Computed values

Within DFT (r2SCAN), BiTh$_2$ (space group No. 129) is found to have a net magnetization of 0.0 μB per atom.

Within DFT (r2SCAN), C15 Laves phase Ir$_2$Ce is found to have a net magnetization of 0.1 μB per atom.

ordered Ba$_{0.5}$Sr$_{0.5}$O (space group No. 123) was studied in r2SCANh, where its net magnetization equals 0.0 μB per atom.

CuYSe$_2$ (space group No. 14) was studied in r2SCAN+D4, where its net magnetization equals 0.0 μB per atom.

Within DFT (PBEsol), Lu$_4$Pr$_2$O$_9$ (space group No. 8) (remark: 4f moments left out) is found to have a net magnetization of 0.0 μB per atom.

Within DFT (r2SCAN), LaNaGe (space group No. 189) is found to have a net magnetization of 0.0 μB per atom.

GaNaH$_3$ (space group No. 12) was studied in hybrid DFT (HSE06), where its net magnetization equals 0.0 μB per atom.

elpasolite Cs2NaLuCl6 (space group Fm-3m) was studied in r2SCAN+rVV10, where its net magnetization equals 0.0 μB per atom.

NaNbO3 (space group I-42d) was studied in DFT (r2SCAN), where its net magnetization equals 0.0 μB per atom.

Within DFT (r2SCAN), NiMnSrAs$_2$ (space group No. 129) is found to have a net magnetization of 0.0 μB per atom.

Within r2SCAN+rVV10, SrKCl$_3$ (space group No. 161) is found to have a net magnetization of 0.0 μB per atom.

Within r2SCAN+U+rVV10, WOBr$_2$ (space group No. 71) is found to have a net magnetization of 0.0 μB per atom.

SnOsSc$_2$ (space group No. 123) was studied in DFT (r2SCAN), where its net magnetization equals 0.0 μB per atom.

LuCuP2Se6 (space group P21) was studied in r2SCAN+rVV10, where its net magnetization equals 0.0 μB per atom.

Within HSEsol, AlInMgTe$_4$ (space group No. 82) is found to have a net magnetization of 0.0 μB per atom.

CdAuMg (space group No. 189) was studied in DFT (r2SCAN), where its net magnetization equals 0.0 μB per atom.

Within r2SCAN+U, VCl$_2$ (space group No. 227) is found to have a net magnetization of 0.0 μB per atom.

Within r2SCAN+U, VRbF$_4$ (space group No. 63) is found to have a net magnetization of 0.0 μB per atom.

CsRuO3 (space group P63/mmc) was studied in r2SCAN+rVV10, where its net magnetization equals 0.6 μB per atom.

Ce2CoNi3 (space group #166) was studied in DFT (PBE), where its net magnetization equals 0.0 μB per atom.

Gd6ZnAl3 (space group Cmm2) was studied in DFT (PBE), where its net magnetization equals 4.7 μB per atom.

Within DFT (r2SCAN), Ru$_4$VLaGe$_3$ (space group No. 107) is found to have a net magnetization of 0.0 μB per atom.

Within r2SCAN+rVV10, ZrCuF$_6$ (space group No. 87) (remark: the magnetic order is undecided) is found to have a net magnetization of 0.0 μB per atom.

OsRb$_2$SbO$_6$ (space group No. 225) was studied in DFT (r2SCAN), where its net magnetization equals 0.0 μB per atom.